Calculated properties

[transition-state theory on rev-vdW-DF2//r2SCAN+rVV10 (no better than guessing on published processes)] TiN(111) bearing a full monolayer of O on the next N sites, one third of them capped with H, vs. amorphous HfO2 at 6.7 OH/nm², initial uptake of tetrakis(dimethylamido)hafnium after the inhibitor acetylacetone (enol) (100 Pa; a layer with a one-molecule gap in each cell wherever it stays), precursor at 10 Pa (remark: this method missed its lab check on sticking probabilities; first steps on ideal surfaces, not a film's selectivity; one patch of a glass that a learned potential made; the limits are for a further step that takes 1 s or no time; this approach missed its lab check on selectivity; uptake on HfO2 is rough; uptake on oxidised TiN is rough): lower bound on log₁₀(r_TiN,ox/r_HfO2) for oxidized TiN at 150 °C = 10.9, lower bound on log₁₀(r_TiN,ox/r_HfO2) for oxidized TiN at 250 °C = 10.8, upper limit of the common logarithm of the ratio of the uptake rate on oxidized TiN to that on HfO2 at 150 °C = 20.4, upper limit of the common logarithm of the ratio of the uptake rate on oxidized TiN to that on HfO2 at 250 °C = 18.5